Q: What does LAK on r2SCAN geometries give for a Zn atom (bonded to 4 O; 2.49 Å from the defect) at interstitial H (charge -1; as a hydroxyl; nearest metals Zn at 2.5 Å, In at 2.7 Å, In at 2.7 Å, Ga at 2.9 Å and Ga at 3.6 Å) in amorphous InGaZnO4 of low density (4.75 g/cm³) (remark: such values missed their lab check; a learned potential made the glass; it may ionize in a larger cell; metals trap two of the electrons, and in HSE06 such forms are almost never as stable as charge +1)?
A: The C_Q (e²qQ/h) of ⁶⁷Zn is 28.5 MHz.